Computed values

[r2SCAN meta-GGA] diffusion of the Ta vacancy along the Σ13 (31-40) twin boundary in WC-type TaN (remark: not checked against measurements): segregation energy relative to the same defect in bulk TaN (negative = favourable) = -1.09 eV